Computed values

compound  system  method  mean length of its As-Ga bonds to the surface (before the kick) [Å]  mean length of its S-Ga bonds to the surface (before the kick) [Å]  As-S bond length within the group (before the kick) [Å]  total Bader charge of the group (before the kick) [e]  Bader charge of the kicked As (before the kick) [e]  mean Bader charge of the Ga bonded to it (before the kick) [e]
GaAs(100)-(2×2), ending in As-S pairs  recoil ejection of AsS from the surface, kick along the outward normal to the group AsS as a whole with ligands that it shared with its neighbours, which has 2 As-Ga and 2 S-Ga bonds to the surface and whose As is outermost, 1.28 nm² cell at 0 K  r2SCAN meta-GGA  2.52  2.44  2.36  -0.86  -0.10  0.77